First-principles data

[HSE12s] MgCdCuInSe₄ in Cm, monoclinic: atomic volume = 26.3 Å³/atom
[r2SCAN meta-GGA] Mg₂Zn₂S₃Te in Cmmm, orthorhombic: DOS near E_F (about ±0.2 eV) = 0.101 states/eV per atom, Voigt–Reuss–Hill shear modulus = 43.11 GPa, isotropic Young's modulus in the Voigt–Reuss–Hill (VRH) scheme = 108.8 GPa, Poisson's ratio (Voigt–Reuss–Hill average) = 0.262, isotropic aggregate V_P = 5.495 km/s, S-wave velocity of the polycrystalline material = 3.122 km/s
[r2SCAN meta-GGA] Cd3ZnS4 in R3m: lowest q = 0 optical phonon frequency ν_opt (minus sign if imaginary) = 33.84 cm⁻¹, directionally averaged lattice thermal conductivity κ_L at 300 K = 7.485 W m⁻¹ K⁻¹, lattice thermal conductivity κ_⊥ (normal to c) at 300 K = 7.782 W m⁻¹ K⁻¹, average lattice thermal conductivity of the isotopically pure crystal at 300 K = 7.755 W m⁻¹ K⁻¹
[PBEsol+DMFT] iron indium boride (Fe₂InB₂) in Cmmm, orthorhombic, on the lattice of Fe2AlB2: maximum PM-phase persistent d-shell moment = 0.580 μ_B, max. instantaneous d moment = 1.735 μ_B, quasiparticle mass renormalization = 1.855
[PET-MAD-S 1.6 (machine-learned potential)] In₂GaPAs₂ in I4̄m2, tetragonal (remark: without LO-TO splitting): highest phonon wavenumber at q = 0 (without LO–TO splitting) = 310 cm⁻¹
[DFT (PBEsol)] magnesium mercury sulfide (Mg₃HgS₄) in P4̄3m, cubic, at 3 GPa: lowest q = 0 optical phonon frequency ν_opt (minus sign if imaginary) = 46.22 cm⁻¹, directionally averaged lattice thermal conductivity κ_L at 300 K = 3.617 W m⁻¹ K⁻¹, average lattice thermal conductivity of the isotopically pure crystal at 300 K = 3.662 W m⁻¹ K⁻¹
[HISS] gallium(III) telluride (Ga₂Te₃) in I4₁md, tetragonal, -1.5% biaxial strain in the (001) plane: calculated minimum direct band gap = 1.956 eV
[HSE06 hybrid DFT] magnesium zinc oxide (Mg₅ZnO₆) in R32, rhombohedral, +1% biaxial strain in the (0001) plane: calculated VBM–CBM gap = 4.30 eV